Calculated properties

r²SCAN run on RbCdCoF6 (space group Imma, no. 74) finished: maximum spin magnetic moment on a single atom = 3.200 Bohr magnetons
r²SCAN run on Cs2Mn3HfF12 (space group R-3m) finished: maximum spin magnetic moment on a single atom = 4.620 Bohr magnetons
revTPSS run on H4CuO2Cl2 (space group C2/m, no. 12) (remark: not the ground state) finished: maximum spin magnetic moment on a single atom = 0.636 Bohr magnetons
GGA-PBE run on Y4CrGa12 (space group Im-3m, no. 229) finished: maximum spin magnetic moment on a single atom = 1.960 Bohr magnetons